When an isolated sheet of BrCl3O8U4 is calculated with optB86b-vdW+U+SOC (remark: doubtful), the ionization potential is 7.57 eV.
When the (100) surface of PbSnS2 (Pmmn) (8.2 Å film) is calculated with PBEsol, the ionization potential is 4.50 eV.
When the (110) surface plane of CMgN2 (I-42d, No. 122) (9.5 Å film) is calculated with PBEsol (remark: doubtful: the cells may differ in a second way, such as a distortion that only some of them made, so their differences needn't come from the stated change), the ionization potential is 6.29 eV.
When the (100) surface plane of AsMnO8Y2 (I-4m2, No. 119) (3.5 Å film) is calculated with r²SCAN, the ionization potential is 6.04 eV.
We ran r²SCAN on a slab model of the (11-20) surface of ordered InP0.75Sb0.25 (about 11 Å thick ({110} on the underlying cubic axes), with As for the outermost Sb) and found that its ionization potential is 5.10 eV.
When the (100) surface of GaAlSb2 (Pmn21) (13.0 Å film) is calculated with PBEsol, the ionization potential is 4.77 eV.
We ran r²SCAN on the (010) surface plane of Cl6CsV (C2/m, No. 12) (10.3 Å film) and found that its ionization potential is 7.42 eV.
When the (010) surface plane of As2Ga2InSb (Cm, No. 8) (8.4 Å film) is calculated with HSE06, the ionization potential is 5.23 eV.
We ran WC on the (100) surface plane of ordered HgS0.6Se0.4 (C2, No. 5) (14.2 Å film) and found that its ionization potential is 5.58 eV.
When the (010) surface plane of AgGaS2 (Pmn2_1, No. 31) (15.8 Å film) is calculated with r2SCAN+D3(BJ), the ionization potential is 5.25 eV.
We ran HISS on the (001) surface plane of BiO4Sc (P2/c, No. 13) (5.3 Å film) and found that its ionization potential is 8.83 eV.
We ran PBEsol on the (010) surface of Si2CGe (Cm) (6.6 Å film) and found that its ionization potential is 4.87 eV.
We ran r²SCAN on the (100) surface of PdTe5 (P2/m) (5.1 Å film) and found that its ionization potential is 5.11 eV.
We ran r2SCAN+D3(BJ) on an isolated sheet of MoSe4Ta (Cm, No. 8) (2 layers) and found that its ionization potential is 5.39 eV.
We ran LDA on a neutral sulfur antisite on the tin site in a sheet of S4SnZr (36-atom cell) (remark: doubtful) and found that its ionization potential is 6.69 eV.
We ran PBEsol on the (100) surface of In2GaAs2Sb (I-4m2) (10.7 Å film) and found that its ionization potential is 4.56 eV.
We ran r2SCAN+D3(BJ) on an isolated sheet of CuC3NH4I (P-1, No. 2) (1 layer) and found that its ionization potential is 4.50 eV.
We ran r²SCAN on the (11-20) surface plane of LaO6PbSb (P312, No. 149) (8.2 Å film) and found that its ionization potential is 7.05 eV.
When the (001) surface of K2UO4 (I4/mmm) (19.8 Å film) is calculated with HSE06, the ionization potential is 4.80 eV.
When the (100) surface plane of AsAuO3 (C2/m, No. 12) (4.8 Å film) is calculated with HSE06, the ionization potential is 7.08 eV.
We ran HSE06 on an isolated sheet of MoSTe (Imm2, No. 44) (1 layer) and found that its ionization potential is 5.51 eV.
When the (11-20) surface plane of Bi2LaY (R-3m, No. 166) (4.5 Å film) is calculated with HSE06, the ionization potential is 4.30 eV.
When the (100) surface plane of AsFrSe3 (P2_1, No. 4) (19.8 Å film) is calculated with rMS-RPBEl, the ionization potential is 3.85 eV.
When the (100) surface of Cs4RhO4 (I4/m) (8.6 Å film) is calculated with PBEsol (remark: not the ground state), the ionization potential is 1.84 eV.